1. orthorhombic Fe3N (C222_1): r²SCAN calculated band-gap energy 0.00 eV